r2SCAN gives TlB3O5 in C2/c a stiffness matrix element C11 of 126 GPa, a stiffness matrix element C12 of 59.6 GPa, a stiffness matrix element C13 of 55.3 GPa, a stiffness matrix element C22 of 220 GPa, a stiffness matrix element C23 of 33.7 GPa and a stiffness matrix element C33 of 131 GPa.
r2SCAN+rVV10 gives blue vitriol (CuSO4·5H2O) a bulk modulus K of 39 GPa.
r2SCAN shifted to the HSE06 gap gives Li2CdNpF8 in I-4 a direct absorption edge (α = 1 μm⁻¹) of 3.99 eV, a computed onset energy in excess of the band gap E_g of 0.05 eV, a direct absorption edge (α = 10 μm⁻¹) of 6.86 eV, an optical absorption coefficient for vertical transitions at a wavelength of 589 nm of 0.00 per μm and an ideal solar conversion efficiency of a 0.5 micron thick PV cell without phonon-assisted absorption of 0.0 %.
r2SCAN gives Y3Ir2AuZn3 in P-62m an average Y Bader charge of 1.71 e, an average Ir Bader charge of -1.91 e, an average Au Bader charge of -1.35 e and an average Zn Bader charge of 0.01 e.
r2SCAN predicts that Ac(OH)3 in P6_3/m has an electric field gradient V_zz at Ac of -10.6 ×10²¹ V/m², an asymmetry parameter η of the Ac EFG tensor of 0.00, an electric field gradient V_zz at O of 13.5 ×10²¹ V/m², an asymmetry parameter η of the O EFG tensor of 0.03, a magnitude of the O quadrupole coupling constant of 8.39 MHz and a maximum oxygen nuclear quadrupole resonance (NQR) frequency of 2.52 MHz.
r2SCAN gives RbMoO2(AsO4) in Fddd a volume per atom of 16.1 A^3/atom.
r2SCAN+rVV10 gives Ba5P9 in Fdd2 a color coordinate L* of 62, a CIELAB a* of -4, a b* of -3 and a C* (CIELAB color) of 5.
r2SCAN predicts that Mg3NbCo8 in P3m1 has a volume per atom of 13.0 A^3/atom.
r2SCAN+rVV10 gives CsLaZn2Br8 in R-3 a Zn 3d-band center vs. VBM (occupied states) of -5.75 eV, a Br 4p electron count per atom (filled states) of 5.5 and a Br 4p-band center vs. VBM (occupied states) of -1.69 eV.
r2SCAN+rVV10 gives C8H4IMnO3 in P2_12_12_1 a formation energy per atom of -0.27 eV per atom.
r2SCAN predicts that ZrBeSi in P63/mmc has a modulus of rigidity of 123 GPa, a Young's modulus E of 288 GPa, a ν of 0.17, a theoretical density of 4.89 g/cc, a bulk modulus of elasticity of 144 GPa and a universal anisotropic index of 0.12. When it is measured, the density is 4.95 g/cm³ (filled NiAs type, X-ray diffraction).
r2SCAN predicts that MgRh2PdC in P4/mmm has an imaginary part of the dielectric constant due to interband transitions at 0.5 eV of 41, an imaginary part of the dielectric constant due to interband transitions at 0.75 eV of 41, an imaginary part of the dielectric constant due to interband transitions at 1 eV of 38, an imaginary part of the dielectric constant due to interband transitions at 1.25 eV of 36, an imaginary part of the dielectric constant due to interband transitions at 1.5 eV of 34 and an imaginary part of the dielectric constant due to interband transitions at 2 eV of 22.
r2SCAN+rVV10 predicts that Rb4AgI5 in I4 has a minimum silver–iodine bond distance d_min of 2.88 Å and a minimum rubidium–iodine bond distance d_min of 3.49 Å.
r2SCAN predicts that CuNO3 in R-3c has a volume per atom of 9.9 A^3/atom.
r2SCAN predicts that Pd4Pt2Cu3 in C2/m has a bulk modulus K of 192 GPa.
r2SCAN+rVV10 gives Li2AgSbSe4 in I-4 a volume per atom of 25.7 A^3/atom.